When a neutral Ag interstitial in AgBO2 (C2/m) (32-atom cell) is calculated with DFT-r2SCAN, the largest displacement of a host atom is 1.332 Å.
When substitutional chlorine on the sulfur site (2-fold site) in InAlS₂ (C2/m) (1 in 16) is calculated with DFT-HSE06, the energy of substitution is -0.2 eV.
When a (11-20) film of Rh2CoAl (about 8 Å thick, with Pt for the outermost Al) is calculated with HSE12, the calculated E_gap is 0.0 eV.
We ran r²SCAN+rVV10 on a neutral tungsten-on-molybdenum antisite (site 1 of 2) in a sheet of W₃Mo₂S₁₀ (30-atom cell, from the pure elements) and found that its formation energy is 0.2 eV.
When Cu substituting for Ir (site 2 of 3) in Ca2MnIr4P3 (P-4m2) (12.5% Cu) is calculated with DFT-r2SCAN (remark: not the ground state), the density of states within about 0.4 eV of the Fermi energy is 0.493 states/eV per atom, the spin polarisation near the Fermi level is -1.45 %, the total spin moment ms of the cell is 7.551 Bohr magnetons and the largest on-site spin moment is 3.637 Bohr magnetons.
When SnGeSi₄N₈ (Pm) is calculated with GFN1-xTB (tight binding), the Vickers hardness (empirical model) is 10.63 GPa, the polycrystalline longitudinal sound velocity is 7.463 km s⁻¹, the vt (polycrystal) is 4.091 km s⁻¹ and the Debye temperature from elastic constants is 597.7 K.
When the (010) Ca₂PF surface (Pmmn) (8.5 Å film) is calculated with DFT-r2SCAN, the γ_surf is 0.8 J/m².
We ran DFT-HSE06 on P substituting for C in Mg2Rh6C (Fm-3m) (1 in 4) and found that its density of states within about 0.4 eV of the Fermi energy is 0.555 states/eV per atom.